Simulation summary

Pb3CdSe3Te [R3m] by r2SCAN+rVV10 -> CBM effective mass 0.21 m_0
Cs2Sn2Cl5I [Amm2], -1% biaxial strain in the (001) plane by DFT (r2SCAN) -> calculated direct band gap 1.392 eV
tetragonal AlPdBaSi2 [#107] by DFT (PBEsol) -> N(E) within ~0.2 eV of EF 0.331 states/eV per atom, Hill-averaged shear modulus GH 46.84 GPa, VRH Young's modulus 118.1 GPa, stiffness matrix element C11 148.8 GPa, stiffness matrix element C12 38.16 GPa, stiffness matrix element C13 56.45 GPa
orthorhombic ordered ZrMo0.5W0.5Ge2Si2 [#21] by vdW-DF3-opt2 -> N(E) within ~0.4 eV of EF 0.316 states/eV per atom